Calculations on pre-perovskite lead titanium oxide [I4/m, no. 87] (+3% (001) biaxial strain) with LAK yield a computed smallest direct gap of 3.047 eV.
With WC, we obtain for Hg4SnSe5 [I4/mmm, no. 139] (remark: doubtful: it includes the strain energy of another functional's geometry) an E_f of -0.36 eV atom⁻¹.